Simulation summary

Formula & Symmetry & Case & Theory & Remark & Result \\
\hline
Al$_{3}$Nb & I4/mmm, No. 139 & Y incorporated on the Nb sublattice & RPBE on r²SCAN geometries & not checked against measurements & solution energy (against bulk Y and bulk Nb) 1.23 eV \\
Si & Fd-3m, No. 227 & rhenium replacing silicon at the Shockley partial of 30° character, Burgers vector 1/6⟨112⟩, line along ⟨110⟩, glide plane (111), core structure: glide set, with its core atoms paired along the line, one defect per 15.4 Å of line & HSE06 on r²SCAN geometries & not checked against measurements & most stable charge state (at the core, Fermi level at mid-gap) -1 e; most stable charge state (in the bulk, Fermi level at mid-gap) -1 e; transition level above the bulk valence band (+1/0, at the core) 0.23 eV; transition level above the bulk valence band (0/-1, at the core) 0.49 eV; transition level above the bulk valence band (0/-1, in the bulk) 0.48 eV \\
wurtzite AlN & P63mc & Ge on Al's site next to Ge on Al's site, charge +1, spin 1/2, about Cs symmetry, nucleus: Al with 4 N at 1.87 to 1.89 Å, 3.17 Å from the atom with the most spin, mean of 2 alike & r²SCAN on HSE06 geometries & this charge is never the stable one; the isotropic part lacks core polarization & isotropic ²⁷Al hyperfine coupling a -8.90 MHz; axial ²⁷Al hyperfine coupling b (A∥ = a + 2b) -0.30 MHz \\
amorphous multicomponent oxide with In, Ga and Zn cations in a mole ratio of 2:3:1 & - & In atom (with a share of the trapped electrons; neighbours O at 2.16, 2.21, 2.22, 2.30 and 2.38 Å; nearest metal Ga at 2.72 Å; 2.41 Å from the defect) at an O vacancy (charge 0; the missing O was bonded to 2 In and 1 Ga; nearest metals Ga at 1.5 Å, In at 2.4 Å, In at 2.5 Å, Zn at 2.9 Å and Ga at 2.9 Å) & HSE06 on r²SCAN geometries & such values missed their lab check, which had only other elements; a learned potential made the glass & quadrupole coupling C_Q of ¹¹⁵In 260 MHz; field-gradient asymmetry η 0.32 \\
amorphous multicomponent oxide with In, Ga and Zn cations in a mole ratio of 3:1:1 & - & O atom (bonded to 3 In; 2.81 Å from the defect) at an O vacancy holding two H (charge 0; as two H on metals; the missing O was bonded to 2 In and 1 Ga; nearest metals In at 1.8 Å, Ga at 2.0 Å, In at 2.9 Å, Zn at 3.1 Å and In at 3.3 Å) & r2SCAN meta-GGA & such values missed their lab check; a learned potential made the glass; includes a lasting rearrangement of the glass & quadrupole coupling C_Q of ¹⁷O 3.26 MHz; field-gradient asymmetry η 0.49 \\
4H-CSi & - & complex of C on the Si site and Cl incorporated on the C sublattice, 4H polytype, charge +2, spin 1/2, on the hexagonal site of Si and the quasi-cubic site of C, about Cs symmetry, nucleus: Cl with 3 Si at 2.22 to 2.27 Å and 1 C at 2.53 Å, part of the defect, 2.53 Å from the atom with the most spin & DD-PBE0 on HSE06 geometries & the isotropic part lacks core polarization & isotropic ³⁵Cl hyperfine coupling a 59.7 MHz; axial ³⁵Cl hyperfine coupling b (A∥ = a + 2b) 1.29 MHz \\
Y-doped tetragonal (P42/nmc) Hf$_{0.25}$Zr$_{0.75}$O$_{2}$ with Y on 6.25% of cation sites and compensating vacancies on 1.56% of O sites & - & no applied stress, one SQS realization with cell contents Zr$_{23}$Hf$_{7}$Y$_{2}$O$_{63}$ & r²SCAN+rVV10 & - & mean Bader charge of Y 2.26 e; mean Bader charge of Zr 2.70 e; mean Bader charge of Hf 2.74 e; mean Bader charge of O -1.36 e \\
Si$_{0.5}$Ge$_{0.5}$(100) bearing OH at the Si end and H at the Ge end of each dimer, zigzagging along the dimer row & - & band of the Si-O stretch of OH bonded to Si (mixed with the bend of OH bonded to Si; motion of the slab's own bonds; the higher in wavenumber of 2 such; 2 modes per cell) at the reacting site before the step O-H* + MoO2Cl2 → O-MoO2Cl* + HCl, cell area 1.2 nm² & r²SCAN+rVV10 & one random arrangement of the alloy & harmonic wavenumber (intensity-weighted mean) 886 cm-1 \\
amorphous multicomponent oxide with In, Ga and Zn cations in a mole ratio of 1:3:2 & - & O atom (neighbours Ga at 1.91 Å (which has 4 O), Ga at 2.02 Å (5 O), Zn at 2.24 Å (4 O), In at 2.26 Å (6 O); 2.18 Å from the defect) at an O vacancy holding one H (charge +1; as H on metal; the missing O was bonded to 2 Ga and 2 Zn; nearest metals Zn at 1.7 Å, Ga at 1.9 Å, Ga at 2.3 Å, Zn at 2.4 Å and Ga at 3.4 Å) & r²SCAN ΔSCF & not checked against measurements; a learned potential made the glass; without the cell's charged background, about 0.2 eV higher per unit of positive charge & core-level O 1s binding-energy shift (relative to its element's mean in the defect-free film) -0.23 eV \\
baddeleyite-type HfO$_{2}$ & - & complex of N incorporated on the O sublattice and a Cu interstitial defect, charge +1, spin 1/2, on the O site with 3 Hf at a mean 2.08 Å, about C1 symmetry, nucleus: Hf with 6 O at 2.05 to 2.23 Å and 1 N at 2.14 Å, 2.9 Å from the atom with the most spin & PBEsol on HSE06 geometries & - & net spin on the atom (in its Voronoi cell) -0.002 electrons \\
β-Si3N4(0001) with 6.0 NH2 and 6.0 NH per nm² & - & band of the umbrella of CH3 bonded to N (2 modes per cell) at the reacting site after the step N-H* + Mo(NtBu)2(NMe2)2 → N-Mo(NtBu)2(NMe2)* + HNMe2, 1.5 nm² cell & r²SCAN+rVV10 & such values missed their lab check in r2SCAN+rVV10; the product may have lower forms & harmonic wavenumber (intensity-weighted mean) 1440 cm-1; harmonic wavenumber with D in place of H 1101 cm-1 \\
bare Ag(111) following nitrogen adsorption, 3.5 × 10¹⁴ cm⁻² N added & - & 0.86 nm² surface cell & rev-vdW-DF2//r²SCAN+rVV10 & a rebuilt layer, which a real surface needn't reach; r2SCAN+rVV10 missed its lab check on level shifts & work function 5.13 eV; change in work function from the unmodified surface 0.39 eV \\